Computed values

PBEsol gives Ra5Cu2As2F6 (space group R-3m) a magnetic moment of 0.00 Bohr magnetons per atom. r²SCAN+rVV10 predicts that Li2HfCl6 (space group C2/m, no. 12) has a magnetic moment of 0.00 Bohr magnetons per atom. r2SCAN predicts that CdTaS2 (space group P63/mmc, no. 194) has a magnetic moment of 0.00 Bohr magnetons per atom. r²SCAN+rVV10 predicts that CaBi2Br2 (space group R-3m, no. 166) has a magnetic moment of 0.00 Bohr magnetons per atom. PBEsol gives BaCd2In2 (space group I4/mmm, no. 139) a magnetic moment of 0.00 Bohr magnetons per atom. r2SCAN gives Pt3In (space group I4/mmm, no. 139) a magnetic moment of 0.00 Bohr magnetons per atom. rev-vdW-DF2 predicts that 2H-MoTe2 (space group P63/mmc) has a magnetic moment of 0.00 Bohr magnetons per atom. vdW-DF-cx gives BaCaSnS4 (space group I-4, no. 82) a magnetic moment of 0.00 Bohr magnetons per atom. r²SCAN+rVV10 predicts that Na2SnO2 (space group Pbcn, no. 60) has a magnetic moment of 0.00 Bohr magnetons per atom. r²SCAN+rVV10 gives AgGaCl5 (space group C2, no. 5) a magnetic moment of 0.00 Bohr magnetons per atom. r2SCAN predicts that InTaS2 (space group P-6m2) has a magnetic moment of 0.00 Bohr magnetons per atom. r2SCAN predicts that KZrS2 (space group R-3m) has a magnetic moment of 0.00 Bohr magnetons per atom.